Crystal; Space group; System; Theory; Remark; Result
BaPtP; P213; r2SCAN structure; r²SCAN+SOC + Boltzmann transport with a constant relaxation time; "the same calculation in r2SCAN missed its lab check on Hall coefficients for a constant mean free path; the mean Hall coefficient's sign depends on the scattering that is assumed"; weak-field ordinary Hall coefficient at 295 K -12.6 ×10⁻¹⁰ m³/C
Zr3Al; Pm-3m; -; PBEsol + Boltzmann transport with electron-phonon scattering; "the same calculation in r2SCAN missed its lab check on Hall coefficients for a constant mean free path; may not be converged; the functionals disagree on the Hall coefficient's sign"; "weak-field ordinary Hall coefficient at 295 K -0.089 ×10⁻¹⁰ m³/C; 295 K carrier Hall mobility (phonon scattering only) 0.29 cm² V⁻¹ s⁻¹"
3R-Ta2CS2; -; r2SCAN structure; LAK + Boltzmann transport with a constant mean free path; "the same calculation in r2SCAN missed its lab check; without dispersion, so weakly bound layers or chains may lie too far apart; so anisotropic that a polycrystal's value can lie far from the mean; numerically unsure, as it hardly conducts in one direction"; "weak-field ordinary Hall coefficient at 295 K with the magnetic field along the a axis 6.38 ×10⁻¹⁰ m³/C; weak-field ordinary Hall constant at 295 K for a c-axis field (positive if hole-like) -1.71 ×10⁻¹⁰ m³/C; direction-averaged ordinary low-field Hall coefficient RH at 295 K (negative for electrons) 3.68 ×10⁻¹⁰ m³/C"
MoAs2; C2/m; r2SCAN structure, axes b < c < a; HSE06 + Boltzmann transport with a constant mean free path; "the same calculation in r2SCAN missed its lab check; a component's sign depends on the scattering that is assumed; so anisotropic that a polycrystal's value can lie far from the mean"; direction-averaged ordinary low-field Hall coefficient RH at 295 K (negative for electrons) 1.50 ×10⁻¹⁰ m³/C
AlNb2C MAX phase; -; -; r²SCAN + Boltzmann transport with electron-phonon scattering; "this method missed its lab check on Hall coefficients for a constant mean free path; so anisotropic that a polycrystal's value can lie far from the mean"; "weak-field ordinary Hall coefficient at 295 K with the magnetic field along the a axis -4.01 ×10⁻¹⁰ m³/C; weak-field ordinary Hall constant at 295 K for a c-axis field (positive if hole-like) -0.427 ×10⁻¹⁰ m³/C; direction-averaged ordinary low-field Hall coefficient RH at 295 K (negative for electrons) -2.81 ×10⁻¹⁰ m³/C; lattice-scattering-limited Hall mobility at 295 K based on averages over directions 17 cm² V⁻¹ s⁻¹"
TaNi2; I4/mmm; -; RPBE + Boltzmann transport with electron-phonon scattering; "the same calculation in r2SCAN missed its lab check on Hall coefficients for a constant mean free path; the lattice has imaginary phonons at 295 K in one or more functionals"; "weak-field ordinary Hall coefficient at 295 K with the magnetic field along the a axis 3.71 ×10⁻¹⁰ m³/C; weak-field ordinary Hall constant at 295 K for a c-axis field (positive if hole-like) 3.60 ×10⁻¹⁰ m³/C; direction-averaged ordinary low-field Hall coefficient RH at 295 K (negative for electrons) 3.68 ×10⁻¹⁰ m³/C; lattice-scattering-limited Hall mobility at 295 K based on averages over directions 20 cm² V⁻¹ s⁻¹"
LaAuAl3; I4mm; r2SCAN structure; LAK + Boltzmann transport with a constant relaxation time; the same calculation in r2SCAN missed its lab check on Hall coefficients for a constant mean free path; "weak-field ordinary Hall coefficient at 295 K with the magnetic field along the a axis 1.42 ×10⁻¹⁰ m³/C; weak-field ordinary Hall constant at 295 K for a c-axis field (positive if hole-like) 0.406 ×10⁻¹⁰ m³/C; direction-averaged ordinary low-field Hall coefficient RH at 295 K (negative for electrons) 1.08 ×10⁻¹⁰ m³/C"
Cu4CsSe3; No. 123; r2SCAN structure; HSE06 + Boltzmann transport with a constant mean free path; "the same calculation in r2SCAN missed its lab check; so anisotropic that a polycrystal's value can lie far from the mean"; "weak-field ordinary Hall coefficient at 295 K with the magnetic field along the a axis 9.96 ×10⁻¹⁰ m³/C; weak-field ordinary Hall constant at 295 K for a c-axis field (positive if hole-like) 8.56 ×10⁻¹⁰ m³/C; direction-averaged ordinary low-field Hall coefficient RH at 295 K (negative for electrons) 9.50 ×10⁻¹⁰ m³/C"
SnNi3; No. 59; axes a < c < b; r²SCAN + Boltzmann transport with electron-phonon scattering; this method missed its lab check on Hall coefficients for a constant mean free path; "weak-field ordinary Hall coefficient at 295 K with the magnetic field along the a axis -0.360 ×10⁻¹⁰ m³/C; weak-field ordinary Hall coefficient at 295 K with the magnetic field along the b axis -0.070 ×10⁻¹⁰ m³/C; weak-field ordinary Hall constant at 295 K for a c-axis field (positive if hole-like) 0.873 ×10⁻¹⁰ m³/C; direction-averaged ordinary low-field Hall coefficient RH at 295 K (negative for electrons) 0.148 ×10⁻¹⁰ m³/C; lattice-scattering-limited Hall mobility at 295 K based on averages over directions 1.9 cm² V⁻¹ s⁻¹"
HgMg2; No. 62; r2SCAN structure, axes b < a < c; LAK + Boltzmann transport with a constant relaxation time; "the same calculation in r2SCAN missed its lab check on Hall coefficients for a constant mean free path; the mean Hall coefficient's sign depends on the scattering that is assumed"; "weak-field ordinary Hall coefficient at 295 K with the magnetic field along the a axis 2.10 ×10⁻¹⁰ m³/C; weak-field ordinary Hall coefficient at 295 K with the magnetic field along the b axis 0.216 ×10⁻¹⁰ m³/C; weak-field ordinary Hall constant at 295 K for a c-axis field (positive if hole-like) 2.34 ×10⁻¹⁰ m³/C; direction-averaged ordinary low-field Hall coefficient RH at 295 K (negative for electrons) 1.55 ×10⁻¹⁰ m³/C"
NiAsSe; No. 198; r2SCAN structure; r²SCAN+SOC + Boltzmann transport with a constant relaxation time; "the same calculation in r2SCAN missed its lab check on Hall coefficients for a constant mean free path; the mean Hall coefficient's sign depends on the scattering that is assumed"; weak-field ordinary Hall coefficient at 295 K -2.33 ×10⁻¹⁰ m³/C
NiLuBC; No. 129; r2SCAN structure; r²SCAN+SOC + Boltzmann transport with a constant mean free path; "the same calculation in r2SCAN missed its lab check; a component's sign depends on the scattering that is assumed"; "weak-field ordinary Hall coefficient at 295 K with the magnetic field along the a axis -7.01 ×10⁻¹⁰ m³/C; weak-field ordinary Hall constant at 295 K for a c-axis field (positive if hole-like) 2.56 ×10⁻¹⁰ m³/C; direction-averaged ordinary low-field Hall coefficient RH at 295 K (negative for electrons) -3.82 ×10⁻¹⁰ m³/C"